Q: What does r2SCAN+rVV10//rev-vdW-DF2 give for the dissociation of adsorbed NH3 into adsorbed NH2 and H on F-precovered Mo(321) (10.8 F atoms per nm²) (lateral cell area: 1.11 nm²) (remark: the same calculation in rev-vdW-DF2 missed its lab check on clean surfaces' barriers)?
A: The Ea from the adsorbed reactant is 1.01 eV, the Ea,rev (from separately adsorbed products) is 1.31 eV and the transition-state destabilisation relative to the clean surface, both energies referenced to the gas (positive = less stable) is 0.81 eV.

Q: What does optB88-vdW//rev-vdW-DF2 give for cyclo[C(CH2CH3)CH2CH2CH2CH]* -> cyclo[C(CH2CH3)CH2CH2CHCH]* + H* on Al-terminated Ni2Al3(10-11) (remark: the same calculation in rev-vdW-DF2 missed its lab check)?
A: The Ea from the adsorbed reactant is 0.97 eV and the saddle-point energy with respect to the gaseous reactant is -0.70 eV.

Task: estimate the optB88-vdW//rev-vdW-DF2 result for the reaction Ru(CH2CHCHCH2)(PhEt)* → Ru(CH2CHCHCH)(PhEt)* + H* on Ru(10-15) precovered with 1.2 PhEt per nm² (1.69 nm² cell, PhEt: ethylbenzene) (remark: the same calculation in rev-vdW-DF2 missed its lab check on clean surfaces' barriers; an adsorbate's ring lies on the surface, and has nearly left its metal).
Answer: Ea from the adsorbed reactant 0.52 eV

Task: estimate the rev-vdW-DF2 result for the reaction H2* → 2 H* on Si-terminated Mo3Si(110) precovered with 17.7 H per nm² (lateral cell area: 1.35 nm²) (remark: this method missed its lab check on clean surfaces' barriers; an adsorbed state may be short-lived; the layer rearranges into a higher form than its reference, and a lower one may exist; the search may have missed a lower arrangement of the layer).
Answer: Ea from the adsorbed reactant 0.55 eV

Q: What does RPBE//rev-vdW-DF2 give for cleavage of Si2Cl6* into SiCl2SiCl3* + Cl* on a TaSi2(10-12) slab terminated by Si and pre-covered by 6.5 CH3O per nm² (lateral cell area: 1.53 nm²) (remark: the surface itself rearranges; the barrier may be too low, as DFT didn't follow the whole path; the reactant is unbound in this method, so this means little)?
A: The Ea from the adsorbed reactant is 1.84 eV.

Task: estimate the optB88-vdW//rev-vdW-DF2 result for the reaction CN* → C* + N* on Al/Cu-terminated η2-CuAl(001) (axes b < c < a) (remark: the same calculation in rev-vdW-DF2 missed its lab check).
Answer: Ea from the adsorbed reactant 2.76 eV

Task: estimate the rev-vdW-DF2 result for the reaction H2* → 2 H* on Al/Sc-terminated Al3Sc(111) precovered with 16.4 Al per nm² (lateral cell area: 1.16 nm²) (remark: this method missed its lab check on clean surfaces' barriers).
Answer: Ea from the adsorbed reactant 0.83 eV and saddle-point energy with respect to the gaseous reactant 0.77 eV

Q: What does rev-vdW-DF2 give for the reaction Ir(EtCp)(chd)* → Ir(cyclo[C(CHCH3)CHCHCHCH])(chd)* + H* on Ir(211) precovered with 7.7 NH per nm² (1.82 nm² cell, chd: 1,3-cyclohexadiene) (remark: this method missed its lab check on clean surfaces' barriers; an adsorbate's ring lies on the surface, and has nearly left its metal)?
A: The Ea from the adsorbed reactant is 1.02 eV.

Task: estimate the r2SCAN+rVV10//rev-vdW-DF2 result for Si2H6* → 2 SiH3* on Si-terminated tetragonal MoSi2(112) with 19.4 Mo/nm² preadsorbed (lateral cell area: 1.24 nm²) (remark: the same calculation in rev-vdW-DF2 missed its lab check on clean surfaces' barriers; the surface itself rearranges; the layer rearranges into a lower form than its reference; an adsorbed state may be short-lived; it may split as it lands; the path may rise further; only an estimate, as no saddle converged; further bonds break past the saddle).
Answer: Ea from the adsorbed reactant 0.12 eV

Q: What does RPBE//rev-vdW-DF2 give for the reaction Rh(cod)(Cp)* → Rh(Cp)* + cod* on Rh(111) precovered with 7.6 O per nm² (1.57 nm² cell, cod: 1,5-cyclooctadiene) (remark: the layer rearranges into a higher form than its reference, and a lower one may exist; the layer has a lower arrangement that the search missed; the saddle has no imaginary mode on a rigid slab; the search may have missed a lower arrangement of the layer; DFT didn't follow the whole path; the reactant is unbound in this method, so this means little)?
A: The Ea from the adsorbed reactant is 2.40 eV.

Q: What does r2SCAN+rVV10//rev-vdW-DF2 give for the bond-breaking step that turns adsorbed C2H5 into adsorbed CH3CH plus hydrogen adatom on Al/Ru-terminated RuAl(110) (remark: the same calculation in rev-vdW-DF2 missed its lab check; the slab's lower magnetic state isn't used)?
A: The Ea from the adsorbed reactant is 0.21 eV.

Q: What does RPBE//rev-vdW-DF2 give for the reaction CH3C* → CH3* + C* on Al-terminated D023-ZrAl3(110)?
A: The Ea from the adsorbed reactant is 1.43 eV.